According to r2SCAN, monoclinic Ag3In(AsO4)2 (space group C2/m, No. 12) has an electrons per atom (filled shells, Ag 4d) of 9.9, a band centre from the valence band top (filled shells, Ag 4d) of -1.68 eV, an electrons per atom (filled shells, In 5s) of 0.5, a band centre from the valence band top (filled shells, In 5s) of -6.82 eV, an electrons per atom (filled shells, In 5p) of 0.7 and a band centre from the valence band top (filled shells, In 5p) of -5.23 eV.

At the r2SCAN level, monoclinic Ag2ZrSe2S (space group C2/m, No. 12) shows an electrons per atom (filled shells, Ag 4d) of 9.8, a band centre from the valence band top (filled shells, Ag 4d) of -4.01 eV, an electrons per atom (filled shells, Zr 4d) of 2.7, an electrons per atom (filled shells, Se 4p) of 4.7, a band centre from the valence band top (filled shells, Se 4p) of -2.84 eV and an electrons per atom (filled shells, S 3p) of 4.7.

At the r2SCAN level, monoclinic Hf2Zn2Ga (space group C2/m, No. 12) shows an electrons per atom (filled shells, Ga 4p) of 3.1 and a band centre from the Fermi level (filled shells, Ga 4p) of -3.08 eV.

According to r²SCAN+U, orthorhombic Ca2FeCrO5 (space group Pnma, No. 62) has an electrons per atom (filled shells, Fe 3d) of 5.8, a band centre from the valence band top (filled shells, Fe 3d) of -6.26 eV, an electrons per atom (filled shells, Cr 3d) of 4.1, a band centre from the valence band top (filled shells, Cr 3d) of -2.54 eV, an electrons per atom (filled shells, O 2p) of 5.2 and a band centre from the valence band top (filled shells, O 2p) of -3.42 eV.